Simulation summary

ωB97M-V//ωB97X-D3(BJ) gives the gas-phase dissociation PMe3 → PMe2 + CH3 (remark: not checked against measurements) a bond cleavage energy at 0 K of 3.15 eV. PBE0-D3(BJ) predicts that the gas-phase reaction [Ga(OEt)3]2 → 2 Ga(OEt)3 (remark: not checked against measurements) has a dissociation enthalpy at 298 K of 203.5 kJ/mol and a ΔS of reaction at T = 298 K and p = 1 bar of 199 J/(mol K). r2SCAN predicts that an O atom (of a hydroxyl; neighbours Ga at 1.97 Å (which has 4 O), In at 2.24 Å (5 O), Zn at 2.31 Å (5 O); H at 0.966 Å; 0.97 Å from the defect) at interstitial H (charge +1; as a hydroxyl; nearest metals Ga at 2.4 Å, In at 2.6 Å, Zn at 2.8 Å, Ga at 3.2 Å and Zn at 3.3 Å) in amorphous InGaZnO4 of low density (4.75 g/cm³) (remark: not checked against measurements; a learned potential made the glass; without the cell's charged background, about 0.2 eV higher per unit of positive charge; with the core hole its sign may differ) has an initial-state O 1s binding energy relative to the average for oxygen in the defect-free film of 1.13 eV and an initial-state O 1s core-level binding energy shift relative to the same atom in the defect-free structure of 2.09 eV. transition-state theory on rev-vdW-DF2//r2SCAN+rVV10 predicts that methanesulfonic acid adsorbed on clean molybdenum (110) surface (1.12 nm² surface unit cell) (remark: this method missed its lab check on desorption; a lower, reacted state exists) has an Arrhenius desorption activation energy of the intact molecule at 250 °C of 0.97 eV, a log10 of the molecular desorption rate constant in s⁻¹ at 150 °C of 5.7, a log10 of the molecular desorption rate constant in s⁻¹ at 250 °C of 7.9, a log10 of the molecular desorption rate constant in s⁻¹ at 350 °C of 9.4 and a log10 of the molecular desorption rate constant in s⁻¹ at 450 °C of 10.5. ωB97M-V//ωB97X-D3(BJ) predicts that gaseous SiCpF2 (name: (cyclopentadienyl)difluorosilicon) has a ΔE_relax (cation, neutral geometry → rearranged cation geometry) of -2.15 eV and an energy change of the anion on optimisation from the neutral geometry to a rearranged minimum of -0.99 eV. r2SCAN predicts that layered hexagonal (held flat) Ga0.75Sc0.25N with O on 12.5% of the anion sites and compensating vacancies on 4.17% of the cation sites (stress-free, one quasi-random Ga34Sc12N42O6 cell) (remark: not checked against measurements) has an a-axis length of 3.432 Å and a lattice parameter c of 4.541 Å. HISS gives Re_Zr in monoclinic zirconia (P2_1/c, No. 14) (total magnetic moment 1 μB for q = +2 and 2 μB for q = +1) (remark: such values missed their lab check) an emission linewidth at 0 K for electron capture by the +2 charge state of 0.59 eV. r2SCAN predicts that interstitial O in a stack of monoclinic ZrO2(010) between TiN(001) electrodes (2.0 Å from the electrode's outer plane at interface 1, 9.2×10¹³ per cm²) (remark: one site in one model; the defect moves or rebonds away from this site; only its sign was checked against measurements) has a ΔSBH for electrons (positive = increase in effective work function) of 0.23 eV. r2SCAN+rVV10 gives W2 cluster on freestanding monolayer MoS2 with one in 16 top S atoms missing (lowest-energy flat-lying configuration) (remark: the flat form isn't level) a d_min(W-W) in the cluster of 2.27 Å, a minimum distance to surface S atoms of 2.37 Å, a Σq_Bader over the cluster atoms of 0.90 e, a net spin magnetisation of the cluster by Hirshfeld partitioning of 1.1 μ_B and an adhesion energy relative to the free cluster frozen in its supported geometry (positive = bound) of 6.22 eV. PBEsol gives Al vacancy in Al3Hf (I4/mmm) (D022 structure) (remark: the same calculation in r2SCAN missed its lab check on diffusion in compounds) an effective energy of formation of the defect at 300 °C, stoichiometric crystal of 2.24 eV. transition-state theory on r2SCAN+rVV10 gives tetrakis(dimethylamido)hafnium adsorbed on a full inhibitor layer of aniline (bound by aniline → aniline*; 1.8 per nm²) on clean platinum (111) surface (1.67 nm² surface unit cell) (remark: not checked against measurements; with estimated vibrations) an Arrhenius desorption activation energy of the intact molecule at 250 °C of 1.28 eV, a lg(A/s⁻¹) for desorption of the undissociated molecule, T = 250 °C of 23.0, a log10 of the molecular desorption rate constant in s⁻¹ at 150 °C of 7.7, a log10 of the molecular desorption rate constant in s⁻¹ at 250 °C of 10.6 and a log10 of the molecular desorption rate constant in s⁻¹ at 350 °C of 12.6. LAK on r2SCAN geometries gives an O atom (bonded to 4 In; 3.42 Å from the defect) at an O vacancy (charge 0; the missing O was bonded to 3 In; nearest metals In at 1.9 Å, In at 2.5 Å, In at 2.5 Å, In at 3.1 Å and In at 3.3 Å) in amorphous ternary oxide containing indium and zinc in a mole ratio of 5 to 1 (remark: such values missed their lab check; a learned potential made the glass; it may ionize in a larger cell) a ¹⁷O C_Q of -2.05 MHz. ωB97M-V/SMD//B3LYP-D4 with no outer waters gives the aqueous conversion of [VOCl2(OH)(H2O)2] (distorted octahedral, singlet) to [VOCl2(OH)(H2O)] (square pyramidal, singlet) (stoichiometry completed with H₂O(l)) (remark: not checked against measurements) a Gibbs energy change under standard-state conditions at 25 °C of 8.0 kJ/mol. r2SCAN+rVV10 predicts that polar orthorhombic (Pca21) Hf0.5Zr0.5O2 with Mg on 3.12% of the cation sites and compensating vacancies on 1.56% of the O sites ((001) film at -2% biaxial strain, one quasi-random Zr16Hf15MgO63 cell) has a CN_eff(Mg) of 5.6, a mean interatomic distance from Mg to its bonded neighbors of 2.093 Å, a CN_eff(Hf) of 6.7, a mean interatomic distance from Hf to its bonded neighbors of 2.112 Å, a CN_eff(Zr) of 6.7 and a mean interatomic distance from Zr to its bonded neighbors of 2.127 Å. scalar-relativistic r2SCAN gives a free pair of neutral arsenic and silver atoms (lowest-energy electronic solution found, vs. two non-interacting atoms) (remark: not checked against measurements; the basis may hold a barely bound electron too tightly) an interatomic potential energy U(r) at r = 0.35 Å of 6382.8 eV. HSE06 predicts that Gd_Si in zircon-type ZrSiO4 (μi = μi(pure element) for every species) (remark: the guest's 4f shell is frozen; not checked against measurements) has a defect formation energy E^f for a mid-gap Fermi level of 3.58 eV, a most stable charge state with the Fermi level at midgap of -1 e, a defect formation energy of the +3 charge state for EF at the valence band edge of 1.58 eV, a defect formation energy of the +2 charge state for EF at the valence band edge of 1.92 eV, a defect formation energy of the +1 charge state for EF at the valence band edge of 3.26 eV and a defect formation energy of the 0 charge state for EF at the valence band edge of 5.02 eV.